First-principles data

DFT (r2SCAN) gives SnGe4Se5 (C2/m) a total solar absorptance of an opaque surface of 35 %, a luminous transmittance of a 10 nm thick film of 6 %, a hyperbolic window width of 0.00 eV and a mean imaginary dielectric constant ε₂ due to interband transitions at wavelengths of 800 to 2500 nm of 25.
r²SCAN+rVV10 predicts that ordered HgTe<sub>0.25</sub>Se<sub>0.25</sub>S<sub>0.5</sub> (I-42m) has a total solar absorptance of an opaque surface of 70 %, a luminous transmittance of a 10 nm thick film of 47 %, a hyperbolic window width of 0.00 eV and a mean imaginary dielectric constant ε₂ due to interband transitions at wavelengths of 800 to 2500 nm of 4.1.
DFT (r2SCAN) gives NiSnS (P213) a total solar absorptance of an opaque surface of 49 %, a luminous transmittance of a 10 nm thick film of 24 % and a mean imaginary dielectric constant ε₂ due to interband transitions at wavelengths of 800 to 2500 nm of 20.
DFT (r2SCAN) predicts that AuAgSe (C2/m) has a total solar absorptance of an opaque surface of 68 %, a luminous transmittance of a 10 nm thick film of 43 %, a hyperbolic window width of 0.00 eV and a mean imaginary dielectric constant ε₂ due to interband transitions at wavelengths of 800 to 2500 nm of 2.3.
DFT (r2SCAN) predicts that IrLaPF (P4/nmm) has a total solar absorptance of an opaque surface of 59 %, a luminous transmittance of a 10 nm thick film of 31 %, a hyperbolic window width of 0.00 eV and a mean imaginary dielectric constant ε₂ due to interband transitions at wavelengths of 800 to 2500 nm of 12.
r²SCAN+rVV10 predicts that rhombohedral EuSn$_{2}$P$_{2}$ (R$\bar{3}$m) has a total solar absorptance of an opaque surface of 54 %, a luminous transmittance of a 10 nm thick film of 28 %, a hyperbolic window width of 0.00 eV and a mean imaginary dielectric constant ε₂ due to interband transitions at wavelengths of 800 to 2500 nm of 15.
r²SCAN+rVV10 predicts that Bi<sub>2</sub>La<sub>2</sub>Ca (P4/mbm) has a total solar absorptance of an opaque surface of 59 %, a luminous transmittance of a 10 nm thick film of 35 %, a hyperbolic window width of 0.00 eV and a mean imaginary dielectric constant ε₂ due to interband transitions at wavelengths of 800 to 2500 nm of 15.
r²SCAN+rVV10 predicts that As2Se3 (P-31c) has a total solar absorptance of an opaque surface of 44 %, a luminous transmittance of a 10 nm thick film of 11 %, a hyperbolic window width of 0.00 eV and a mean imaginary dielectric constant ε₂ due to interband transitions at wavelengths of 800 to 2500 nm of 17.
r²SCAN+rVV10 predicts that vanadium(IV) sulfide (VS<sub>2</sub>) (P6<sub>3</sub>mc) has a total solar absorptance of an opaque surface of 57 %, a luminous transmittance of a 10 nm thick film of 38 %, a hyperbolic window width of 0.00 eV and a mean imaginary dielectric constant ε₂ due to interband transitions at wavelengths of 800 to 2500 nm of 22.
r²SCAN+rVV10 gives Sn5Se4S (I4/mmm) a total solar absorptance of an opaque surface of 42 %, a luminous transmittance of a 10 nm thick film of 10 %, a hyperbolic window width of 0.00 eV and a mean imaginary dielectric constant ε₂ due to interband transitions at wavelengths of 800 to 2500 nm of 22.
r²SCAN+rVV10 gives BaCuP (Cmcm) a total solar absorptance of an opaque surface of 68 %, a luminous transmittance of a 10 nm thick film of 56 %, a hyperbolic window width of 0.00 eV and a mean imaginary dielectric constant ε₂ due to interband transitions at wavelengths of 800 to 2500 nm of 5.3.
DFT (r2SCAN) gives Y<sub>5</sub>LaP<sub>6</sub> (C2/m) a total solar absorptance of an opaque surface of 64 %, a luminous transmittance of a 10 nm thick film of 43 %, a hyperbolic window width of 0.00 eV and a mean imaginary dielectric constant ε₂ due to interband transitions at wavelengths of 800 to 2500 nm of 7.2.